DFT results

Within optB86b-vdW, tetragonal FeLaGe (I41md, tetragonal) (remark: not the ground state) is found to have a magnetization M of 0.7 μB per atom.

Within DFT (PBEsol), hexagonal Hf2CSb (P63/mmc, hexagonal) (remark: without LO-TO splitting) is found to have a highest-frequency Γ mode without LO–TO splitting of 581 cm^-1.

Within DFT-LDA, tetragonal InCuSiS4 (I-4, tetragonal) is found to have a theoretical minimum vertical band gap of 1.427 eV.

Within DFT (PBEsol), cubic PdRuSi (F-43m, cubic) is found to have a lowest optical-branch frequency at the BZ center (negative for an imaginary mode) of 223.0 cm^-1, a λe-ph of 0.327 and an electron MFP at 300 K of 9.102 nm.